Calculated properties

r2SCAN meta-GGA run on Fe1 Ge1 Ta1 (#189), Al dopant on a Ge site (Al_Ge) (next to 6 Fe and 3 Ta), 16.7% Al doping finished: spin polarisation near the Fermi level = -11.45 %, largest spin moment on one atom = 1.805 μB
r2SCAN meta-GGA run on Mg2BiVO6 (Cmcm), Se substituting for O (4-fold site), 1 in 24 finished: lattice constant a = 8.014 Å, lattice constant b = 12.48 Å, lattice constant c = 5.555 Å, mean distance from the doped site to its 4 nearest neighbours = 2.568 Å, change in volume per atom = 4.596 %
HSE06+D3(BJ) run on As1 S6 Sb3 (#26) finished: computed smallest direct gap = 1.511 eV
DFT (PBEsol) run on CoCu8 (I4/mmm) finished: bulk modulus = 172 GPa
BEEF-vdW run on TiRu4Ge3 (I4/mmm), (100) surface, 10.6 Å film (remark: doubtful) finished: density of states within about 0.2 eV of the Fermi level = 0.520 states/eV per atom
r2SCAN meta-GGA run on Si (P21/m), (010) surface, 3.8 Å film, hydrogen-capped finished: surface energy relative to the bulk and H2 molecules = 0.095 J/m²
r²SCAN+rVV10 run on ordered In0.8Al0.2P0.6Sb0.4 (#44) finished: computed band gap = 0.4 eV
SevenNet-l3i5 (machine-learned potential) run on Pt5 Ti4 Zn1 (#123) (remark: without LO-TO splitting) finished: highest zone-center phonon frequency = 247 cm-1
HSE06 hybrid DFT run on (110) Mo1 Nb2 V1 surface (#216), 8.9-Å-thick slab finished: computed band gap = 0.0 eV
r2SCAN meta-GGA run on Ge1 Mn1 Ni4, (100) surface slab, approximately 11 Å thick, indexed in the ordered unit cell, with Au on the outermost Ni sites finished: net magnetic moment = 0.7 μB/atom
DFT (PBEsol) run on Pt2 Se8 Sn1 Ti1, two-dimensional crystal finished: computed widest gap near the Fermi level = 0.462 eV, computed gap between filled and empty levels = 0.462 eV
r²SCAN+rVV10 run on Ag1 La1 Pt4 (#216), Ni dopant on a Pt site (Ni_Pt), site fraction 1/16 finished: density of states within about 0.4 eV of the Fermi level = 0.579 states/eV per atom
DFT-LDA run on ordered Mg0.625Zn0.375 (#193) finished: density of states within about 0.4 eV of the Fermi level = 0.356 states/eV per atom
evGW0@PBEsol run on 1T-PtS2 (#164) finished: computed widest gap near the Fermi level = 1.208 eV, computed gap between filled and empty levels = 1.208 eV; vs lab value: band gap 0.95 eV
r2SCAN meta-GGA run on A15 Nb3Sn (#223), In dopant on a Nb site (In_Nb), site fraction 1/24 finished: substitution energy = 0.3 eV
BEEF-vdW run on (101) Ru1 V5 W4 surface (#123), 8.9-Å-thick slab finished: density of states within about 0.2 eV of the Fermi level = 1.018 states/eV per atom
HSE06 hybrid DFT run on (100) Ag3 Cu1 surface (#129), 4.3-Å-thick slab finished: computed band gap = 0.0 eV
HSE06 hybrid DFT run on Si3 Y4 (#220), neutral O interstitial (O_i), 28 atoms per supercell (remark: doubtful: the average over energy may be far from the value at the Fermi level itself, and can even change the other way) finished: density of states within about 0.4 eV of the Fermi level = 0.263 states/eV per atom
DFT-LDA run on BaH4O2Br2 (C2/c), S substituting for O, 1 in 16 (remark: doubtful: it includes the strain energy of another functional's geometry) finished: substitution energy = 3.7 eV
PET-OMat-S (machine-learned potential) run on Al2 Ga2 Mg1 (#139) finished: shear modulus (Hill average) = 14.44 GPa, Young's modulus (Hill average) = 39.94 GPa, elastic constant C11 = 75.28 GPa, elastic constant C12 = 44.05 GPa, elastic constant C13 = 41.13 GPa, elastic constant C33 = 114.5 GPa
HSE06 hybrid DFT run on (110) alpha-ZrSi surface (#62), 8.3-Å-thick slab finished: density of states within about 0.2 eV of the Fermi level = 0.366 states/eV per atom
HSE06+D3(BJ) run on In3Ga5Se4S4 (Pm), sheet, 1 layer (remark: doubtful) finished: ionization energy = 6.4 eV
HSE06 hybrid DFT run on Ba2Cu4SnSb3 (P-4m2), neutral Cu vacancy (site 1 of 3), 30-atom cell, from the pure elements (remark: doubtful: it includes the strain energy of another functional's geometry) finished: formation energy = 0.7 eV
rev-vdW-DF2 run on PdAgZn2 (Fm-3m), (110) surface, 4.3 Å film (remark: doubtful: it includes the strain energy of another functional's geometry) finished: surface energy = 1.1 J/m2